Calculated properties

formula & space group & functional & remark & energy of mixing from La2Ni2O5 and La2Co2O5 in the C2/c structure [meV/atom] \\
\hline
La$_2$CoNiO$_5$ & P-1, #2 & DFT-PBEsol & doubtful & 0.916 \\
La4CoNi3O10 & P-1 & hybrid DFT (HSE06) & doubtful: the cells may be in different spin or electronic states, so their differences needn't come from the stated change & 4.355 \\